Computed values

Task: estimate the PBE0-D3(BJ)//ωB97X-D3(BJ) result for cleavage of the CrO(NH2)2–O bond in gas-phase CrO2(NH2)2 (remark: not checked against measurements; the double hybrid and the other functionals disagree; a structure keeps a stray imaginary mode).
Answer: bond dissociation energy at 0 K 4.39 eV

Task: estimate the r2SCAN+rVV10 result for (Al, Nb) co-doped monoclinic HfO2 (P21/c) with 6.25% Al and 6.25% Nb on the cation sites (in-plane lattice fixed to the polar phase's (001) plane at +2% biaxial strain, most stable orientation of this phase, one Hf28Al2Nb2O64 special quasirandom structure).
Answer: mean Bader charge of Al 2.60 e, mean Bader charge of Hf 2.72 e, mean Bader charge of Nb 2.89 e and mean Bader charge of O -1.36 e

Task: estimate the r2SCAN-D4//ωB97X-D3(BJ) result for the gas-phase dissociation Zn(OiPr) → Zn + OiPr (remark: not checked against measurements).
Answer: bond dissociation energy at 0 K 1.36 eV

Task: estimate the HSE06 on r2SCAN geometries result for an O atom (bonded to 3 Ga; 3.63 Å from the defect) at interstitial H (charge +1; as a hydroxyl; nearest metals Ga at 2.3 Å, Zn at 2.5 Å, Ga at 2.5 Å, Ga at 2.5 Å and Zn at 2.8 Å) in amorphous oxide with a metal composition of In:Ga:Zn = 1:4:1 (remark: such values missed their lab check; a learned potential made the glass).
Answer: quadrupole coupling C_Q of ¹⁷O 4.52 MHz

Q: What does scalar-relativistic ωB97M-V give for a single gas-phase pair of neutral B and W atoms (CM-frame energies, classical scattering off the repulsive wall of the lowest electronic state found) (remark: not checked against measurements)?
A: The momentum-transfer cross section (at 100 eV) is 2.50 Å², the momentum-transfer cross section (at 300 eV) is 1.47 Å², the momentum-transfer cross section (at 1000 eV) is 0.710 Å² and the momentum-transfer cross section (at 3000 eV) is 0.324 Å².

Q: What does r2SCAN on HSE06 geometries give for La on the Al site in corundum (aluminum oxide) (charge +2, spin 1, about C1 symmetry, nucleus: O with 3 Al at 1.88 to 2.00 Å and 1 O at 2.12 Å, with the most spin, mean of 2 alike) (remark: in a test radical the isotropic part was over 25% off the all-electron value)?
A: The isotropic ¹⁷O hyperfine coupling a is -38.6 MHz and the axial ¹⁷O hyperfine coupling b (A∥ = a + 2b) is -39.5 MHz.

Q: What does DD-PBE0 on HSE06 geometries give for a Ga-on-N antisite in wurtzite gallium nitride (charge +1, spin 3/2, about C3v symmetry, nucleus: N with 4 Ga at 1.92 to 1.95 Å, 3.23 Å from the atom with the most spin, mean of 3 alike)?
A: The isotropic ¹⁴N hyperfine coupling a is 5.49 MHz, the axial ¹⁴N hyperfine coupling b (A∥ = a + 2b) is 1.40 MHz, the quadrupole coupling eQVzz/h of ¹⁴N is 0.58 MHz and the net spin on the atom (in its Voronoi cell) is 0.082 electrons.

Q: What does PBEsol on HSE06 geometries give for an Au substitutional paired with a C substitutional in diamond cubic silicon (charge -1, spin 1, about C3v symmetry, nucleus: Si with 4 Si at 2.36 to 2.37 Å, 5.97 Å from the atom with the most spin, mean of 6 alike)?
A: The net spin on the atom (in its Voronoi cell) is 0.035 electrons.

Q: What does r2SCAN-D4//ωB97X-D3(BJ) give for the ion-pair process e⁻ + CF3CF2CH3 → [C2F5]⁻ + [CH3]⁺ + e⁻ (gas phase) (parent molecule: 1,1,1,2,2-pentafluoropropane) (remark: not checked against measurements)?
A: The thermochemical threshold energy at 0 K is 12.39 eV.

Q: What does transition-state theory on r2SCAN+rVV10 give for the reaction C6H6N* + H2O → aniline + OH* at a full inhibitor layer of aniline (bound by aniline → C6H6N* + ½ H2; 2.0 per nm²) on bare Co(0001) (1.47 nm² cell, gas at 10 Pa) (remark: this method missed its lab check on layers' densities and losses; an unconfirmed saddle; includes a rearrangement of the surface; the reference surface isn't in its lowest form; the saddle covers only part of the step; the top comes before the co-reactant splits; with estimated vibrations)?
A: The Arrhenius activation energy of the reaction from the adsorbed state (250 °C) is 0.48 eV, the log10 of the prefactor of the reaction from the adsorbed state in s⁻¹ (250 °C) is 14.2 and the log10 of the rate constant of the reaction from the adsorbed state in s⁻¹ (250 °C) is 9.7.

Q: What does r2SCAN-D4//ωB97X-D3(BJ) give for the gas-phase dissociative ionization e⁻ + GeHMe3 → GeMe3⁺ + H + 2 e⁻ (remark: not checked against measurements)?
A: The thermochemical threshold energy at 0 K is 9.87 eV.

Q: What does B2GP-PLYP-D3(BJ)//ωB97X-D3(BJ) give for the gas-phase dissociation AlClBr → AlBr + Cl (remark: not checked against measurements)?
A: The bond dissociation energy at 0 K is 3.01 eV.

Q: What does r2SCAN+rVV10//rev-vdW-DF2 give for the elementary step NH3* + I* → NH2* + HI* on β-Mo2N(001) with mixed Mo/N termination (remark: not checked against measurements; the program warned about an electronic state)?
A: The reaction energy (each species adsorbed separately) is 2.25 eV.

Task: estimate the DD-PBE0 result for a single F-for-O substitution in an amorphous oxide with cation composition In:Ga:Zn = 10:1:1 (O site, original bond lengths 1.87 Å (Ga), 2.19 Å (In), 2.31 Å (In), Fermi energy at the CBM, relative to ½F2 and ½O2) (remark: a learned potential made the glass; not checked against measurements; one site in one model).
Answer: formation energy (charge +1) -1.07 eV

Q: What does optB88-vdW//rev-vdW-DF2 give for splitting of chemisorbed CoH(PF3)2 into adsorbed Co(PF3)2 and a hydrogen adatom on Si-terminated CoSi2(111) (remark: this method puts whole depositions too far uphill)?
A: The reaction energy (each species adsorbed separately) is -0.35 eV.

Task: estimate the ωB97X-D3(BJ) result for gaseous Ge(GeH3)Cl3⁻ (doublet, anion of: trichloro(germyl)germane).
Answer: Hirshfeld charge on the central Ge atom 0.14 e, Hirshfeld charge on the germyl ligand -0.15 e, least positive Hirshfeld charge on one Cl atom -0.36 e, most positive Hirshfeld charge on one Cl atom -0.26 e, Hirshfeld spin population on the central Ge atom 0.46 and Hirshfeld spin population on the germyl ligand 0.10

Q: What does hybrid DFT (HSE06) give for a near-interface C dangling bond with three Si back-bonds at SiO2 on both polar faces of 4H-SiC, in model 3 (in the 4H-SiC, 0.9 Å away from interface 2 with SiO2, C face (000-1)) (remark: one site in one model; one charge is only metastable; this method failed its lab check)?
A: The transition level above valence band of 4H-SiC (+1/0) is -0.14 eV.

Q: What does DFT (r2SCAN) give for Ag on the Mg site in B1 magnesium oxide (net charge -1 e)?
A: The on-site force constant of Ag (in any direction) is 9.1 eV/Å².

Task: estimate the a collision-limit estimate on ωB97M-V//PBE0-D3(BJ) result for the gas-phase reaction GaF3(OH2) → GaF3 + H2O (remark: not checked against measurements).
Answer: log10 of an upper bound on the high-pressure rate constant in s⁻¹ (200 °C) 5.3, log10 of an upper bound on the high-pressure rate constant in s⁻¹ (300 °C) 7.2 and log10 of an upper bound on the high-pressure rate constant in s⁻¹ (400 °C) 8.5

Q: What does r2SCAN-D4//ωB97X-D3(BJ) give for the gas-phase ion-pair formation e⁻ + SbBr2(NH2) → SbBr(NH2)⁺ + Br⁻ + e⁻ (remark: not checked against measurements)?
A: The thermochemical threshold energy at 0 K is 6.85 eV.

Q: What does DFT (r2SCAN) give for H interstitial in a TaN(001)/amorphous HfO2/TaN(001) stack (at interface 1, 2.1 Å away from the last atomic plane of the electrode, 8.0×10¹³ cm⁻²) (remark: one site in one model; not checked against measurements)?
A: The formation energy at the electrode's Fermi level (against H2 molecules) is -0.60 eV.

Task: estimate the ωB97M-V without VV10//ωB97X-D3(BJ) result for gaseous In(tBu)2 (name: bis(tert-butyl)indium).
Answer: dipole moment 0.26 D

Q: What does DFT (r2SCAN) give for an O atom (neighbours Zn at 1.90 Å (which has 4 O), Zn at 1.94 Å (4 O), Zn at 1.98 Å (4 O), In at 2.12 Å (4 O); 2.99 Å from the defect) at an O vacancy (charge +1; the missing O was bonded to 3 In; nearest metals In at 1.9 Å, In at 2.0 Å, In at 2.2 Å, Zn at 3.1 Å and In at 3.2 Å) in amorphous InGaZnO4 (a-InGaZnO4) (remark: not checked against measurements; a learned potential made the glass; it may ionize in a larger cell; this form is never the stable one in HSE06)?
A: The isotropic ¹⁷O hyperfine coupling is -68.0 MHz, the principal ¹⁷O hyperfine value (smallest in size) is -55.0 MHz, the principal ¹⁷O hyperfine value (middle in size) is -55.3 MHz and the principal ¹⁷O hyperfine value (largest in size) is -93.7 MHz.

Task: estimate the LAK ΔSCF on r2SCAN geometries result for a Zn atom (neighbours O at 1.94, 1.95, 1.97 and 2.23 Å; nearest metal Zn at 3.03 Å; 2.9 Å from the defect) at interstitial H (charge +1; as a hydroxyl; nearest metals Zn at 2.6 Å, Zn at 2.6 Å, In at 2.6 Å, Zn at 2.8 Å and Zn at 2.8 Å) in amorphous oxide with a metal composition of In:Ga:Zn = 5:1:6 (remark: not checked against measurements; a learned potential made the glass; includes a lasting rearrangement of the glass; without the cell's charged background, about 0.2 eV higher per unit of positive charge).
Answer: core-level Zn 2p binding-energy shift (relative to its element's mean in the defect-free film) 0.15 eV